First-principles data

an N vacancy near the interface of Si3N4 on GaN(1-100), 4.4 Å into the GaN from interface 2, at a site bonded to 4 Ga by r2SCAN (remark: one site in one model; one charge is only metastable; the same calculation in HSE06 missed its lab check) → trap energy ET − EV for the 0/-1 transition, with respect to the GaN valence band 2.51 eV
oxygen vacancy (V_O) in the vicinity of the SiO2/GaN(1-100) interface, 2.3 Å into the amorphous SiO2 from interface 1, at a site bonded to 2 Si by TASK (remark: one site in one model; the same calculation in HSE06 missed its lab check) → trap energy ET − EV for the +2/0 transition, with respect to the GaN valence band 1.22 eV
O vacancy with 2 N in place of 2 O beside it near the interface of Al2O3 on GaN(0001), 0.8 Å into the amorphous Al2O3 from interface 1, the Ga face, (0001), of GaN against Al2O3 by TASK (remark: one site in one model; one charge is only metastable; the glass itself may hold the carrier; the defect moves or rebonds away from this site; includes a wider rearrangement of the stack; the same calculation in HSE06 missed its lab check) → trap energy ET − EV for the +1/0 transition, with respect to the GaN valence band -0.13 eV